Computed values

DFT-r2SCAN run on Ag impurity in Al at T = 600 K finished: GB segregation free energy = -0.218 eV, E_seg,min = -0.273 eV, ΔV per solute atom = 1.89 Å^3
HSE06 with spin–orbit coupling run on GaP0.4375Sb0.5625–InAs0.9375P0.0625 heterointerface grown on InP(001) finished: conduction band offset (InAs0.9375P0.0625 relative to GaP0.4375Sb0.5625) = -0.846 eV, valence band offset (GaP0.4375Sb0.5625 relative to InAs0.9375P0.0625) = 0.232 eV, calculated E_g(GaP0.4375Sb0.5625) = 1.00 eV, calculated E_g(InAs0.9375P0.0625) = 0.388 eV
HSE06 with spin–orbit coupling run on In0.5Ga0.5As0.9375Sb0.0625–Al0.6875Ga0.3125As0.5Sb0.5 heterointerface grown on InP(001) finished: conduction band offset (Al0.6875Ga0.3125As0.5Sb0.5 relative to In0.5Ga0.5As0.9375Sb0.0625) = 1.02 eV, valence band offset (In0.5Ga0.5As0.9375Sb0.0625 relative to Al0.6875Ga0.3125As0.5Sb0.5) = -0.0223 eV, calculated E_g(In0.5Ga0.5As0.9375Sb0.0625) = 0.562 eV, calculated E_g(Al0.6875Ga0.3125As0.5Sb0.5) = 1.56 eV
DFT-r2SCAN run on bismuth rhenium oxide Bi2Re3O12 [Aea2] finished: volumetric mass density = 8.70 g/cm³, formation energy ΔE_cp relative to the most competing phases = 0 meV atom⁻¹, cohesive energy = 5.26 eV/atom, total DOS at the Fermi energy = 0.12 per eV per atom